Within r2SCAN+rVV10, the (101) face of lead palladium titanium oxide Pb18PdTiO22 in I4 is found to have a surface energy σ of 0.59 J m⁻².
Ag2PbGeS4 (100) in Ama2 was studied in r2SCAN, where its surface energy σ equals 0.23 J m⁻².
Within r2SCAN, intermetallic NdMg5Ni (130) in Cmcm (no spin) is found to have a surface energy σ of 0.87 J m⁻².
Mg2GaSbN4 (010) in Pmn21 was studied in r2SCAN, where its surface energy σ equals 1.33 J m⁻².
Within r2SCAN, the (113) face of platinum indium silicide Pt5InSi in P4/mmm is found to have a surface energy σ of 1.73 J m⁻².
The (0001) face of lead magnesium oxide PbMgO3 in R3c was studied in r2SCAN (remark: may be polar), where its surface energy σ equals 1.52 J m⁻².
Within r2SCAN, the (10-1) face of palladium selenide Pd5Se in C2/m is found to have a surface energy σ of 0.98 J m⁻².
Within r2SCAN, the (312) face of hafnium zirconium germanide Hf3Zr2Ge3 in Cmcm is found to have a surface energy σ of 1.86 J m⁻².
Within r2SCAN, Zn16Ti7SiO32 (11-1) in C2/m is found to have a surface energy σ of 1.21 J m⁻².
The (010) face of yttrium indium oxide Y5In2O2 in Imma was studied in r2SCAN, where its surface energy σ equals 0.92 J m⁻².
The (101) face of barium manganese vanadium oxide BaMn2V2O8 in I41/acd was studied in r2SCAN+U, where its surface energy σ equals 0.72 J m⁻².
Within r2SCAN+rVV10, the (100) surface of YAsS in Pnma is found to have a surface energy σ of 0.74 J m⁻².